Calculated properties

| compound | symmetry | system | method | remark | result | expt. |
|---|---|---|---|---|---|---|
| C6NbRuW4 | P-6m2, no. 187 | - | HSE06 | doubtful: it includes the strain energy of another functional's geometry | E_f -0.05 eV/atom | - |
| LaAuGa6 | P4/mmm | - | SOGGA11 | - | E_f -0.47 eV/atom | - |
| zinc-blende AsGa | F-43m, no. 216 | uniaxially strained by +4.5% along [001], zero transverse strain | MN15-L | - | calculated band gap Eg 1.20 eV | unstrained AsGa (F-43m): band gap = 1.42 eV (298 K, direct) |
| LaAl3 | Pmmn | - | PBEsol | - | electron-phonon coupling parameter 0.378; mean free path of electrons at room temperature 8.017 nm | - |
| Rb3LuCl6 | R-3 | - | r2SCAN+D3(BJ)-ATM | - | total (electronic + ionic) dielectric constant 5.8 | - |
| CoSbTe | P213, no. 198 | - | vdW-DF3-opt1 | - | harmonic mean of the directional hole effective masses 0.319 m_e | - |
| Ba2CCl2N2 | C2/m, no. 12 | - | SevenNet-0+D3(BJ) (machine-learned potential) | - | E_f -1.76 eV/atom | - |
| Mo2S7SeTa2 | P3m1, no. 156 | - | rVV10 | - | bulk modulus 50 GPa | - |
| MoN3Sc | Ama2, no. 40 | (100) plane strained biaxially by +4.5%, remaining dimensions unchanged | HSE06 | - | calculated band gap Eg 1.66 eV | - |
| CdHgSSe | P3m1, no. 156 | - | PBEsol | - | E_f -0.40 eV/atom | - |
| Cd2GaLiTe4 | I-42m, no. 121 | - | r²SCAN | - | harmonic mean of the directional hole effective masses 0.315 m_e | - |
| ZrTi2O | Cmmm | - | SevenNet-l3i5 (machine-learned potential) | - | volume per atom 15.0 Å³/atom | - |
| C4Ti3V | Pm-3m, no. 221 | - | r2SCAN-L | doubtful | E_mix (ref. TiC and VC, both Fm-3m) 5.583 meV atom⁻¹ | - |
| Pb2GeSi | I212121 | - | LAK | doubtful: it includes the strain energy of another functional's geometry | E_f 0.30 eV/atom | - |
| BaIrLa2 | R3m, no. 160 | - | HSE06 | without LO-TO splitting | highest optical phonon frequency at Γ 137 1/cm | - |
| PdPtSb | F-43m, no. 216 | - | mBEEF | - | E_f -0.41 eV/atom | - |
| CdHg2Se5Zn2 | I-4m2, no. 119 | biaxial ε∥ = +1%, (001) plane | r²SCAN | - | volume per atom 26.7 Å³/atom | - |
| ordered Ti2Si0.5Sn0.5 | C2/m, no. 12 | - | PBEsol | - | near-Fermi-level density of states (DOS, window half-width ≈ 0.2 eV) 0.801 states/eV per atom; isotropic shear modulus μ (Hill approximation) 55.58 GPa; Hill-averaged Young's modulus 146.5 GPa; polarization-averaged intraband plasma energy 2.836 eV; ρ × λ (directional average) 17.35 10⁻¹⁶ Ω m²; Poisson's ratio (Hill) 0.318 | - |
| BeHg4S4Se | R3m, no. 160 | - | r²SCAN | - | crystallographic density Dx 6.979 g/cm^3; nearest-neighbor distance averaged over all atoms 2.414 Å; length of lattice vector a 4.040 Å; unit-cell parameter c 51.44 Å; mean distance d_avg of the 4 nearest atoms from the Hg site 2.566 Å | - |
| BiHf2Nb | P4/mmm, no. 123 | - | AM05 | - | Debye temperature from elastic constants 263.1 K | - |
| CaPtRuSi2 | I-4m2, no. 119 | - | HSE06 | - | near-Fermi-level density of states (DOS, window half-width ≈ 0.2 eV) 0.231 states/eV per atom; isotropic shear modulus μ (Hill approximation) 93.25 GPa; Hill-averaged Young's modulus 229.0 GPa; second-order elastic constant C11 281.7 GPa; second-order elastic constant C12 106.0 GPa; second-order elastic constant C13 72.65 GPa | - |
| ScYO3 | R-3 | - | GW (G0W0@r2SCAN) | - | calculated Eg (direct) 6.599 eV | - |
| ordered Mg0.5Hg0.5S | P-4m2, no. 115 | - | PET-OMAD-S (machine-learned potential) | - | min. optical phonon freq. at Γ (imag. as negative) 53.01 1/cm | - |
| Au3Pt | P4/mmm, no. 123 | - | PBEsol | - | second-order elastic constant C13 188.8 GPa; second-order elastic constant C33 218.5 GPa; second-order elastic constant C44 49.41 GPa; Poisson's ratio (Hill) 0.425; speed of sound (longitudinal, polycrystalline) 3.485 km/s; polycrystalline transverse sound velocity 1.260 km/s | - |
| AlBTa2 | P63/mmc, no. 194 | - | SCAN | - | volume per atom 14.8 Å³/atom | - |
| Pt2S6Zr | C2/m, no. 12 | - | r²SCAN | - | harmonic mean of the directional hole effective masses 1.448 m_e | - |
| C3ScZr5 | Cm, no. 8 | - | r²SCAN | - | E_f -0.75 eV/atom | - |
| Se2SnSr | R-3m, no. 166 | - | r2SCAN0 | - | calculated Eg (direct) 2.388 eV | - |
| TiNbGe | I4/mmm | - | PBEsol+DMFT | - | largest lasting magnetic moment of any d shell in the paramagnetic regime 0.129 μ_B; instantaneous d-shell moment (maximum over sites) 1.712 μ_B; effective mass enhancement 1.146 | - |
| Cu2MgTa | Fm-3m, no. 225 | - | PBEsol | - | calculated band gap Eg 0.00 eV | - |
| CdS3Zn2 | I-4m2, no. 119 | biaxial ε∥ = +1.5%, (001) plane | r²SCAN | - | length of lattice vector a 3.960 Å; unit-cell parameter c 16.52 Å; crystallographic density Dx 4.350 g/cm^3; nearest-neighbor distance averaged over all atoms 2.384 Å; smallest first-neighbour distance of cadmium 2.530 Å; longest Cd bond length in the first coordination shell 2.530 Å | - |
| Ag3Sn | P63/mmc, no. 194 | - | AM05 | - | near-Fermi-level density of states (DOS, window half-width ≈ 0.2 eV) 0.265 states/eV per atom | - |